DFT results

At the PBE0-D3(BJ)//ωB97X-D3(BJ) level, the gas-phase dissociative electron attachment e⁻ + ZrOBr2 → ZrOBr⁻ + Br (remark: not checked against measurements) shows a thermodynamic energy threshold E_thr at 0 K of 2.86 eV.
At the B2GP-PLYP-D3(BJ)//ωB97X-D3(BJ) level, the gas-phase ion-pair formation e⁻ + EtCpH → C5H5⁻ (SMILES [C]1=CC=CC1) + C2H5⁺ + e⁻ (parent molecule: 1-ethylcyclopentadiene) (remark: not checked against measurements) shows a thermodynamic energy threshold E_thr at 0 K of 11.38 eV.
According to PBE0-D3(BJ)//ωB97X-D3(BJ), the gas-phase dissociative electron attachment e⁻ + BMe2(StBu) → BMe2⁻ + StBu (remark: not checked against measurements) has a thermodynamic energy threshold E_thr at 0 K of 4.52 eV.
According to CCSD(T)//ωB97X-D3(BJ), dissociative electron ionisation of an isolated HNCO molecule giving neutral HNC, O⁺ and 2 outgoing electrons (parent molecule: isocyanic acid) has a thermodynamic energy threshold E_thr at 0 K of 19.15 eV.
At the PBE0-D3(BJ)//ωB97X-D3(BJ) level, the gas-phase ion-pair formation e⁻ + TeHMe → TeH⁻ + CH3⁺ + e⁻ (remark: not checked against measurements) shows a thermodynamic energy threshold E_thr at 0 K of 10.21 eV.
At the CCSD(T)//ωB97X-D3(BJ) level, the electron-induced heterolytic dissociation GeH2(NH3) → GeH2⁻ + NH3⁺ in the gas phase (remark: not checked against measurements) shows a thermodynamic energy threshold E_thr at 0 K of 9.95 eV.
At the ωB97M-V//ωB97X-D3(BJ) level, the gas-phase dissociative ionization e⁻ + IrMeF → IrF⁺ + CH3 + 2 e⁻ (remark: not checked against measurements; a ground state's spin is unsure) shows a thermodynamic energy threshold E_thr at 0 K of 12.09 eV.
At the B2GP-PLYP-D3(BJ)//ωB97X-D3(BJ) level, the gas-phase dissociative electron attachment e⁻ + [InBr3]2 → InBr3⁻ + InBr3 (remark: not checked against measurements) shows a thermodynamic energy threshold E_thr at 0 K of -1.08 eV.
At the CCSD(T)//ωB97X-D3(BJ) level, the gas-phase dissociative electron attachment e⁻ + RuCl2Br2 → RuClBr2 + Cl⁻ (remark: not checked against measurements; some of this molecule's thresholds have a large triples correction) shows a thermodynamic energy threshold E_thr at 0 K of -1.07 eV.
At the r2SCAN-D4//ωB97X-D3(BJ) level, the gas-phase dissociative electron attachment e⁻ + ZnMe2(OMe2) → ZnMe(OMe2)⁻ (as loosely held pieces) + CH3 (remark: not checked against measurements) shows a thermodynamic energy threshold E_thr at 0 K of 2.27 eV.
At the ωB97M-V//ωB97X-D3(BJ) level, the gas-phase electron-impact dissociative ionization Al(NH2) + e⁻ → NH2⁺ + Al + 2e⁻ (remark: not checked against measurements) shows a thermodynamic energy threshold E_thr at 0 K of 15.54 eV.
At the r2SCAN-D4//ωB97X-D3(BJ) level, the gas-phase dissociative electron attachment e⁻ + InMe2(SiMe3) → InMe2 + SiMe3⁻ (remark: not checked against measurements) shows a thermodynamic energy threshold E_thr at 0 K of 1.72 eV.
At the PBE0-D3(BJ)//ωB97X-D3(BJ) level, the gas-phase dissociative electron attachment e⁻ + Se(NH2)(NEtMe) → Se(NEtMe)⁻ + NH2 (remark: not checked against measurements) shows a thermodynamic energy threshold E_thr at 0 K of 0.78 eV.
According to PBE0-D3(BJ)//ωB97X-D3(BJ), dissociative electron ionisation of an isolated CH2SiH3 molecule giving neutral SiH2CH2, H⁺ and 2 outgoing electrons (parent molecule: silylmethyl radical) (remark: not checked against measurements) has a thermodynamic energy threshold E_thr at 0 K of 16.06 eV.
According to B2GP-PLYP-D3(BJ)//ωB97X-D3(BJ), the gas-phase DI channel e⁻ + SiCl2Br2 → 2e⁻ + SiCl2Br⁺ + Br (remark: not checked against measurements) has a thermodynamic energy threshold E_thr at 0 K of 11.55 eV.
According to ωB97M-V//ωB97X-D3(BJ), the gas-phase dissociative electron attachment e⁻ + B(vinyl)Cl2 → BCl2 + C2H3⁻ (remark: not checked against measurements) has a thermodynamic energy threshold E_thr at 0 K of 4.36 eV.